DFT-r2SCAN run on Ag2S3 in Fdd2 finished: lowest optical phonon at the zone centre (negative if imaginary) = 10.13 cm⁻¹, mean lattice thermal conductivity at 300 K = 0.430 W/(m K), mean lattice thermal conductivity at 300 K with a single isotope of each element = 0.429 W/(m K)
r²SCAN+D3(BJ) run on F in No. 166, 3 GPa finished: lowest optical phonon at the zone centre (negative if imaginary) = -30.26 cm⁻¹
DFT-r2SCAN run on ordered Mg0.6Zn0.4Se in No. 166 finished: lowest optical phonon at the zone centre (negative if imaginary) = 42.24 cm⁻¹
HISS run on Y2InScN4 in No. 12 finished: lowest optical phonon at the zone centre (negative if imaginary) = 115.8 cm⁻¹
PET-OMat-S (machine-learned potential) run on WO3 in No. 14, under +1.2% shear between [001] and [010] finished: lowest optical phonon at the zone centre (negative if imaginary) = -31.33 cm⁻¹
PET-OMAD-S (machine-learned potential) run on Au4Ti in No. 87 finished: lowest optical phonon at the zone centre (negative if imaginary) = 70.76 cm⁻¹
DFT-r2SCAN run on GeSnSSe in No. 166 finished: lowest optical phonon at the zone centre (negative if imaginary) = -108.0 cm⁻¹
PET-OMat-S (machine-learned potential) run on GaIn3SeS3 in No. 6, (001) in-plane biaxial strain of -2% finished: lowest optical phonon at the zone centre (negative if imaginary) = 45.21 cm⁻¹